At the r²SCAN level, an O atom (bonded to 1 In and 3 Zn; 3.21 Å from the defect) at interstitial H (charge -1; as a hydroxyl; nearest metals Zn at 2.5 Å, Zn at 2.6 Å, In at 2.7 Å, In at 2.9 Å and Zn at 2.9 Å) in amorphous In-Ga-Zn oxide (In:Ga:Zn = 2:1:3) (remark: not checked against measurements; a learned potential made the glass; it may ionize in a larger cell; metals trap two of the electrons, and in HSE06 such forms are almost never as stable as charge +1; without the cell's charged background, about 0.2 eV higher per unit of positive charge; with the core hole its sign may differ) shows an initial-state O 1s binding-energy shift (relative to its element's mean in the defect-free film) of -0.72 eV and an initial-state O 1s binding-energy shift (relative to the same atom without the defect) of 0.00 eV.

According to ωB97M-V/SMD//B3LYP-D4, the Br₂-induced oxidation in water of the Ga–P linkage in a Ga(OH)₂(H₂O)–PH₂ cluster representing GaP (stepwise oxidation mechanism, 3 additional explicit waters, etchant concentration 1 mol/L) (remark: this method missed its lab check; in ωB97M-V/SMD it lies below a neighboring minimum, so is no barrier from that side; the vibrations don't confirm a saddle; includes the metal's uptake of water; the metal may hold too few waters) has a Gibbs energy of the third transition state relative to the separated reactants (Ga-Br forms and P-Br breaks, 25 °C) of -155.6 kJ/mol.

At the TASK level, missing O atom with N added, near the boundary of amorphous Al₂O₃ on amorphous InGaZnO₄ (d_int = 0.2 Å (in a-InGaZnO₄, from interface #1)) (remark: one site in one model; a metastable level in HSE06; the glass itself may hold the carrier; the same calculation in HSE06 missed its lab check) shows a transition level above valence band of amorphous InGaZnO4 (+1/0) of 0.92 eV.

According to PBEsol ΔSCF on r2SCAN+rVV10 geometries, a Cl atom (bonded to Mg of the surface; accepting an H bond from O) of reacted HCl (split into Cl (on Mg) and H (on O)) on bare MgO(100) surface (adsorbed at a surface density of 0.71 × 10¹⁴ per cm²) (remark: its lab check passed, but had no case like this; other products may be lower) has a core-level Cl 2p3/2 binding energy (from the vacuum level of the adsorbate-free surface, calibrated to one measured line) of 202.16 eV.

According to LAK, an nitrogen vacancy in a stack of (010)-oriented monoclinic HfO₂ between two TiN(001) electrodes (outermost electrode layer at interface 1, site coordinated by 5 Ti, 9.4×10¹³ cm⁻²) (remark: one site in one model; only its sign was checked against measurements) has a shift of the electron barrier (positive if the effective work function rises) of -0.07 eV.

According to optB86b-vdW, a 5-layer stack of BN in Ab Bc Ca Bc Ca stacking (atomic planes listed from the bottom, A/B/C for anions and a/b/c for cations) (remark: not checked against measurements) has a valence band maximum relative to the vacuum above of -5.723 eV and a conduction band minimum relative to the vacuum above of -1.580 eV.

At the binary-encounter-Bethe (BEB) theory on Hartree-Fock orbitals with an ωB97M-V threshold level, gaseous LaH(OMe)2 (name: hydridodimethoxolanthanum) (remark: not checked against measurements; Hartree-Fock's electronic state may differ from DFT's) shows a total electron-impact ionization cross section at 10 eV of 0.522 Å², a total electron-impact ionization cross section at 12 eV of 1.35 Å², a total electron-impact ionization cross section at 15 eV of 2.96 Å², a total electron-impact ionization cross section at 20 eV of 5.94 Å², a total electron-impact ionization cross section at 30 eV of 10.1 Å² and a total electron-impact ionization cross section at 50 eV of 13.8 Å².

At the scalar-relativistic r2SCAN level, the strontium–lanthanum neutral-atom pair in isolation (classical trajectories on the repulsive branch of the lowest potential curve found, La impinging on stationary Sr, laboratory impact energy) (remark: not checked against measurements) shows a nuclear stopping cross section (at 259 eV) of 715 eV Å², a nuclear stopping cross section (at 776 eV) of 1310 eV Å², a nuclear stopping cross section (at 2585 eV) of 2330 eV Å² and a nuclear stopping cross section (at 7756 eV) of 3720 eV Å².

At the rev-vdW-DF2 level, the reaction Al(iPr-amd)(CH3)2* → Al(iPr-amd)(CH3)* + CH3* on Al/Co-terminated CoAl(110) (iPr-amd: N,N'-diisopropylacetamidinate) shows a Al-C distance in the transition state (breaking bond) of 2.45 Å, a magnitude of the transition state's imaginary frequency (rigid slab) of 14 cm-1, a net Bader charge on the adsorbate in the transition state of -0.12 e and a zero-point correction to the forward barrier of -0.01 eV.

At the rev-vdW-DF2//r2SCAN+rVV10 level, atomic oxygen adsorbed on the GaAs(110) surface with one OH on each topmost Ga atom and one H on each topmost As atom (adsorbate surface density 0.74 × 10¹⁸ m⁻²) (remark: not checked against measurements; the surface is metastable, as it has a lower form; at best metastable, as a reacted form is lower in r2SCAN+rVV10; a bond of the surface opens) shows an adsorption energy (negative if bound) of -4.58 eV and an adsorption energy (against half a free O2 molecule) of -1.50 eV.

At the GGA-PBEsol level, intermetallic RhSn₂ (space group Cmce) (structure optimized with r2SCAN, axes chosen so that a > c > b) shows a ballistic conductance per area (across the (111) plane) of 0.374 ×10¹⁵ S/m².

According to ωB97M-V/SMD//B3LYP-D4 with 12 explicit outer waters, the aqueous equilibrium [NbOCl(OH)2(H2O)2] + Cl⁻ + H⁺ ⇌ [NbOCl2(OH)(H2O)2] + H2O (remark: not checked against measurements, and ωB97M-V/SMD's mean absolute error on binding constants is 1.8 log units) has a log10 of the equilibrium constant at 25 °C of -1.2 and a standard Gibbs energy of reaction at 25 °C of 6.8 kJ/mol.

At the r2SCAN+rVV10 level, zb-Ga₀.₇₅Sc₀.₂₅N:In with In on 12.5% of cation sites (unstressed, disorder represented by a single Ga₃₀Sc₁₂In₆N₄₈ quasirandom cell) shows an effective coordination number of N of 3.9 and a mean bond length of N of 2.002 Å.

According to r2SCAN+rVV10, AlMe3 adsorbed on AlN(10-10), with one OH on each top Al and one H on each top N (1.08 intact molecules per nm²) (remark: the surface is metastable, as it has a lower form) has a shortest bond from adsorbate Al to surface O of 1.91 Å and a largest change in Al-C bond length on adsorption of 0.053 Å.

According to r2SCAN+rVV10//rev-vdW-DF2, Rh(acac)(cod) adsorbed on Rh(111) precovered with 5.1 H per nm² (1.57 nm² cell, acac: acetylacetonate, cod: 1,5-cyclooctadiene) (remark: the same calculation in rev-vdW-DF2 missed its lab check on clean surfaces; the slab's lower magnetic state isn't used) has an adsorption energy (negative if bound) of -3.30 eV and a change in adsorption energy from the clean surface (positive if weaker) of 0.08 eV.

According to LAK on r2SCAN geometries, an O atom (bonded to 2 In and 1 Ga; to 2 In, 1 Ga and 1 Zn without the defect; 3.15 Å from the defect) at interstitial H (charge -1; as a hydroxyl; nearest metals In at 2.6 Å, In at 2.7 Å, Zn at 2.8 Å, Ga at 2.8 Å and Zn at 3.2 Å) in amorphous multicomponent oxide with In, Ga and Zn cations in a mole ratio of 2:1:1 (remark: such values missed their lab check; a learned potential made the glass; it may ionize in a larger cell; metals trap two of the electrons, and in HSE06 such forms are almost never as stable as charge +1; the sign means little, as η is near 1) has a quadrupole coupling C_Q of ¹⁷O of -3.92 MHz.

According to HSE06+rVV10 on r2SCAN+rVV10 geometries, free-standing pristine monolayer 1H-MoTe2 has a highest filled level relative to the vacuum of -5.31 eV and a lowest empty level relative to the vacuum of -3.77 eV.

At the transition-state theory on HSE06-D3(BJ)//r2SCAN+rVV10 level, the reaction O-[C3H9Si]* + Ru(dmpd)2 → O-Ru(dmpd)* + [C3H9Si]dmpd (Ru(dmpd)2 = bis(2,4-dimethylpentadienyl)ruthenium) at a full inhibitor layer of (dimethylamino)trimethylsilane (bound by SiMe3(NMe2) + H* → SiC3H9* + C2H7N; 0.7 per nm²) on methyl-functionalized amorphous SiO₂ (model of SiOCH) with 2.8 Si-CH₃/nm² and 1.4 OH/nm² (1.45 nm² slab cell, gas phase at 10 Pa) (remark: not checked against measurements; from a constrained structure, not a true saddle; one patch of a glass that a learned potential made; the final products' energy is unknown; the slab may have a lower form; with estimated vibrations) shows a log10 of the net rate per site in s⁻¹, ignoring competing reactions (150 °C) of -29.4, a log10 of the net rate per site in s⁻¹, ignoring competing reactions (250 °C) of -24.0 and a log10 of the net rate per site in s⁻¹, ignoring competing reactions (350 °C) of -20.3.

According to HSE06 on r2SCAN+rVV10 geometries, polar orthorhombic Pca2₁ ZrO₂ with a proton bound to O at the 180° domain wall on (010) (unflipped tetragonal distortion, zero polar-layer shift across the wall, q = +1, defect at x = 0.25, y = 0.75, z = 0.25 of the nonpolar parent cell, 3-fold O site, areal density 1/(54 Å²) on the wall) (remark: not checked against measurements; the proton changes its anion as the wall passes; uncorrected for its images' field, which can attract the wall) has a size of its energy difference between the two domains of 0.008 eV.

At the B3LYP-D4/C-PCM level, Ge–Ge bond scission by HF₂⁻ in water for the germanium model cluster GeH₂F–GeH₃ (3 added explicit waters, c(etchant) = 1 mol/L, along the associative path) (remark: this method missed its lab check; ωB97M-V's barriers for Ge and SiGe are far above those from measured etch rates) shows a Gibbs energy rise at 25 °C (between the two points that set ωB97M-V's barrier) of 154.1 kJ/mol.

According to ωB97M-V//ωB97X-D3(BJ), Cl⁻ formation from gaseous PH₂Cl by electron-induced ion-pair dissociation, leaving PH₂⁺ (remark: not checked against measurements) has a thermochemical threshold energy at 0 K of 9.48 eV.

According to PBEsol (partly with r2SCAN force constants) + T-matrix, H substituting for O (H_O) in ZnInGaO₄ (zinc indium gallium oxide) (space group R3m) (ordered approximation, O position with 1 Ga + 3 Zn in the first coordination shell, net defect charge +1) (remark: not checked against measurements; the defect's scattering is probably a little low; a weak resonance can come from the cell's size; the real, disordered material conducts heat much less well) has a resonant phonon-scattering frequency of 2.4 THz.

According to r²SCAN, a Si dangling bond (backed by three N) near the interface of SiO2 on Si3N4 (model 2) (d_int = 2.4 Å (in a-Si₃N₄, from interface #2)) (remark: one site in one model; the glass itself may hold the carrier; the same calculation in HSE06 missed its lab check) has a transition level above valence band of amorphous Si3N4 (+1/0) of 0.41 eV.

At the LDA on r2SCAN+rVV10 geometries level, Al substituting for Hf paired with an O vacancy at the 180° domain wall on (100) in polar orthorhombic (Pca2₁) Hf₀.₅Zr₀.₅O₂ (with the tetragonal pattern reversed and the polar layers in register, cations ordered in planes that alternate along c, charge +1, defect at (0, 0, 0) and (0.25, -0.25, -0.25) of the non-polar parent's cell, 3-fold O site, one defect per 51 Å² of wall, wall moving with oxygen crossing the cation plane) (remark: not checked against measurements) shows a barrier for the same area of wall without the defect of 0.138 eV.